Formula; Case; Functional; Remark; Zinc-67 quadrupolar coupling C_Q [MHz]
low-density a-InGaZnO4 model with ρ = 5.24 g·cm⁻³; "Zn atom (bonded to 4 O; 1.95 Å from the defect) at an O vacancy (charge +2; the missing O was bonded to 2 In, 1 Ga and 1 Zn; nearest metals Zn at 1.9 Å, Ga at 2.0 Å, In at 2.3 Å, In at 3.1 Å and In at 3.6 Å)"; LAK on r2SCAN geometries; "such values missed their lab check; a learned potential made the glass; includes a lasting rearrangement of the glass"; 28.5